First-principles data

Al3Fe4Ge (#123) | TM (remark: doubtful: it includes the strain energy of another functional's geometry) | enthalpy of formation: -0.29 eV per atom
C2O6SrZn (#148) | DFT-HSE06 | me*: 0.88 m_e